RPBE//rev-vdW-DF2 predicts that the dissociation of adsorbed SiF2I into adsorbed SiF2 and adsorbed I on the Si-terminated (021) surface of C49-TiSi2 (indexed with a < c < b) (remark: a pose with a barely broken bond is lower; the surface itself rearranges; an earlier saddle may be higher) has an activation barrier from the adsorbed reactant of 0.41 eV.
optB88-vdW//rev-vdW-DF2 predicts that the dissociation of SiBrCl2* into SiCl2* and Br* on the Si-terminated TiSi(210) surface (lattice parameters b < c < a) (remark: the same calculation in rev-vdW-DF2 missed its lab check) has an activation barrier from the adsorbed reactant of 0.06 eV.
optB88-vdW//rev-vdW-DF2 gives the reaction dmap* → CH3CHCH2N(CH3)CH3* + O* on Ni/Si-terminated NiSi(111) (dmap: 1-dimethylamino-2-propoxide) (remark: the same calculation in rev-vdW-DF2 missed its lab check; further bonds break past the saddle) an activation barrier from the adsorbed reactant of 1.06 eV.
RPBE//rev-vdW-DF2 predicts that H loss from cyclo[C(CHCH3)CHCHCHCH]* to the surface, giving cyclo[C(CHCH2)CHCHCHCH]* + H*, on Al/Co-terminated CoAl(110) has an activation barrier from the adsorbed reactant of 0.55 eV and an energy of the transition state relative to the gas-phase reactant of -0.24 eV.